DFT results

CuTcO4 [Cmcm]
functional: DFT-r2SCAN
r²SCAN bandgap excluding SOC: 0.45 eV

YMgPt2Ge2 [P-3m1]
functional: DFT-r2SCAN
lightness (L*): 71
CIELAB a*: 8
b* (CIELAB color): 7
C* (CIELAB color): 11

GaLiSSe [No. 9]
functional: DFT-r2SCAN
electron DOS effective mass: 0.33 m_0
effective conduction band density of states (300 K): 4.8e+18 cm^-3
energy offset of the second conduction band from the first: 0.48 eV
hole effective mass: 0.88 m_0
effective hole mass for density of states calculations: 1.0 m_0
300 K effective density of valence-band states N_V: 2.6e+19 cm^-3

MnNa2S6Sn2 [No. 12]
functional: DFT-r2SCAN
electric field gradient V_zz at Na: -0.38 ×10²¹ V/m²
η of the EFG at Na: 0.33
absolute value of eQV_zz/h at the sodium nucleus: 0.957 MHz
highest pure quadrupole resonance frequency of sodium: 0.487 MHz
electric field gradient V_zz at Mn: -1.69 ×10²¹ V/m²
η of the EFG at Mn: 0.01

Y2Pt5B [Cm]
functional: DFT-r2SCAN
C_abs/V of a small sphere in water (400–700 nm): 17 μm²/μm³
C_abs/V of a small sphere in water (700–1350 nm): 4.7 μm²/μm³

Fe8GeHf3 [No. 160]
functional: DFT-r2SCAN
mean net atomic charge of Hf from Bader analysis: 1.38 e
mean net atomic charge of Fe from Bader analysis: -0.45 e
mean net atomic charge of Ge from Bader analysis: -0.52 e

Dy2MgGe2 [P4/mbm]
functional: DFT-r2SCAN
absolute value of eQV_zz/h at the germanium nucleus: 45.4 MHz
highest pure quadrupole resonance frequency of germanium: 7.12 MHz

C12H11F3N6 [No. 2]
functional: r2SCAN+rVV10 shifted to the HSE06 gap
refractive index n at 33° from [010] (λ = 589 nm): 1.46
principal refractive index at 589 nm (axis nearly normal to the ab plane): 1.79
real part of the refractive index at 589 nm with the electric field 55° off the a axis: 1.82

Cl6NaRb2Ti [No. 71]
functional: r2SCAN+U+rVV10
electron DOS effective mass: 2.8 m_0
effective conduction band density of states (300 K): 1.2e+20 cm^-3
separation between the lowest conduction band and the next one of the same spin: 0.02 eV
exchange splitting between the conduction band minima of the two spin channels: 0.64 eV
hole effective mass: 4.1 m_0
effective hole mass for density of states calculations: 2.3 m_0

ScZr2Pd3 [P4/mmm]
functional: DFT-r2SCAN
shortest Sc–Pd bond length: 2.83 Å
shortest Zr–Pd bond length: 2.90 Å

LaMgAgAu [F-43m]
functional: DFT-r2SCAN
mean Bader atomic volume of lanthanum: 21.6 Å^3
mean Bader atomic volume of magnesium: 8.5 Å^3
mean Bader atomic volume of silver: 29.0 Å^3
mean Bader atomic volume of gold: 33.8 Å^3

AuIrSr3 [No. 12]
functional: DFT-r2SCAN
ρ_calc: 6.49 g/cm^3